Calculated properties

Within r²SCAN, the (100) face of calcium fluoride (CaF₂) (space group Fm-3m, cubic) (16.3 Å fluorite-type slab cut with steps, 3.84 × 7.69 Å surface cell) (remark: may depend on the slab's thickness; on a k-mesh that may miss the band edges) is found to have a calculated slab band gap including surface states of 6.44 eV.
The recoil ejection of N from the surface of NH₂/NH-terminated β-Si₃N₄(10-10) (4.5 and 4.5 nm⁻², respectively) (N knocked outward at 0° to the surface normal, starting 2.70 Å below the highest atom, 3 N-Si bonds to the substrate, 1.32 nm² supercell at 0 K) was studied in r²SCAN (remark: on a coarse k-mesh that may miss the band edges), where its calculated initial band gap of the slab (before the kick) equals 4.38 eV.
Within r²SCAN, the (110) face of barium tin oxide (BaSnO₃) (space group Pm-3m, cubic) (cubic perovskite structure, 17.5 Å slab, relaxed in the 1×1 cell, a cut that shares one atomic plane's atoms between the two sides, with O outermost on both sides) (remark: may depend on the slab's thickness; on a k-mesh that may miss the band edges) is found to have a calculated slab band gap including surface states of 1.26 eV.
Cleavage along a (111) plane doped with P at Si sites in Si (space group Fd-3m, cubic) (7.8 P nm⁻² = 1 P per 2D primitive cell, cell charge q = 0, layer spacing d = 2.36 Å at the cut, P-bearing surface relaxed after cleavage) was studied in r²SCAN (remark: on a k-mesh that may miss the band edges), where its calculated slab band gap including surface states equals 0.45 eV.